First-principles data

| Crystal | Case | Theory | Remark | Result |
|---|---|---|---|---|
| bond scission of adsorbed MoF2 that gives MoF* and F* on molybdenum (321) | - | harmonic transition-state theory on rev-vdW-DF2 | this method missed its lab check on barriers | log10 of the forward rate constant in s⁻¹ at 200 °C 12.6; log10 of the forward rate constant in s⁻¹ at 300 °C 12.6; log10 of the forward rate constant in s⁻¹ at 400 °C 12.6; log10 of the reverse rate coefficient in s⁻¹ per surface site at 300 °C, for unit coverages of the reacting species 6.2 |
| Al(CH3)2Cl2(ads) + TiCl3(ads) → Ti(CH3)Cl3(ads) + Al(CH3)Cl2(ads) on Al-terminated γ-TiAl(110) | - | harmonic transition-state theory on r²SCAN+rVV10//rev-vdW-DF2 | the same calculation in rev-vdW-DF2 missed its lab check on barriers; the energy of spin polarization is rev-vdW-DF2's; the saddle is only one stage's, and another may be higher; DFT didn't follow the whole path; the saddle is mainly another motion than the bond's breaking; the slab's lower magnetic state isn't used | log10 of the forward reaction rate per site in s⁻¹ at unit coverages and 200 °C 4.1; log10 of the forward reaction rate per site in s⁻¹ at unit coverages and 300 °C 5.3; log10 of the forward reaction rate per site in s⁻¹ at unit coverages and 400 °C 6.1 |
| Cl atom transfer from adsorbed CH3Cl to the Si-terminated NbSi2(10-12) surface, leaving CH3* | - | harmonic transition-state theory on rev-vdW-DF2 | this method missed its lab check on barriers | log10 of the forward rate constant in s⁻¹ at 200 °C 7.1; log10 of the forward rate constant in s⁻¹ at 300 °C 8.3; log10 of the forward rate constant in s⁻¹ at 400 °C 9.1; log10 of the reverse rate coefficient in s⁻¹ per surface site at 300 °C, for unit coverages of the reacting species -8.3; log10 of the reaction probability per gas-surface collision at 300 °C -3.8 |
| reaction Rh(CH3C(O)CHC(CH2)O)(CO)2* → Rh(CO)2* + CH3C(O)CHC(CH2)O* on Si-terminated MnP-type RhSi(011) (axes b < a < c) | - | harmonic transition-state theory on rev-vdW-DF2 | this method missed its lab check on barriers; only an estimate, as no saddle converged | log10 of the forward rate constant in s⁻¹ at 200 °C 12.1; log10 of the forward rate constant in s⁻¹ at 300 °C 12.2; log10 of the forward rate constant in s⁻¹ at 400 °C 12.3; log10 of the reverse rate coefficient in s⁻¹ per surface site at 300 °C, for unit coverages of the reacting species 2.9 |
| O2* → 2 O* on Cl-precovered Rh(111) (4.0 Cl/nm²) | 1.01 nm² surface supercell | harmonic transition-state theory on optB88-vdW//rev-vdW-DF2 | the same calculation in rev-vdW-DF2 missed its lab check on clean surfaces' barriers | log10 of the forward rate constant in s⁻¹ at 200 °C 11.4; log10 of the forward rate constant in s⁻¹ at 300 °C 11.6; log10 of the forward rate constant in s⁻¹ at 400 °C 11.8; log10 of the reverse rate coefficient in s⁻¹ per surface site at 300 °C, for unit coverages of the reacting species -7.3 |
| CCHCHCHC(ads) → CHCHCHC(ads) + C(ads) on θ-CuAl2(001) with Al termination | - | harmonic transition-state theory on r²SCAN+rVV10//rev-vdW-DF2 | the same calculation in rev-vdW-DF2 missed its lab check on barriers | log10 of the forward rate constant in s⁻¹ at 200 °C -3.0; log10 of the forward rate constant in s⁻¹ at 300 °C -0.3; log10 of the forward rate constant in s⁻¹ at 400 °C 1.7; log10 of the reverse rate coefficient in s⁻¹ per surface site at 300 °C, for unit coverages of the reacting species 5.3 |
| *SiHOC(CF3)(CHC(CF3)(O)) dissociation to *hfac + *SiH on Cu(111) | hfac: hexafluoroacetylacetonate | harmonic transition-state theory on r²SCAN+rVV10//rev-vdW-DF2 | the same calculation in rev-vdW-DF2 missed its lab check on barriers | log10 of the forward rate constant in s⁻¹ at 200 °C 5.7; log10 of the forward rate constant in s⁻¹ at 300 °C 7.1; log10 of the forward rate constant in s⁻¹ at 400 °C 8.1; log10 of the reverse rate coefficient in s⁻¹ per surface site at 300 °C, for unit coverages of the reacting species 10.2 |
| the reaction Ti(N(CH3)2)2(Cp)* → Ti(N(CH3)2)2* + (Cp)* on Al-terminated Al3Ti(110) | - | harmonic transition-state theory on RPBE//rev-vdW-DF2 | the saddle has no imaginary mode on a rigid slab; a much lower path may exist; DFT didn't follow the whole path | log10 of the forward rate constant in s⁻¹ at 200 °C -1.8; log10 of the forward rate constant in s⁻¹ at 300 °C 1.0; log10 of the forward rate constant in s⁻¹ at 400 °C 3.0; log10 of the reverse rate coefficient in s⁻¹ per surface site at 300 °C, for unit coverages of the reacting species -1.3 |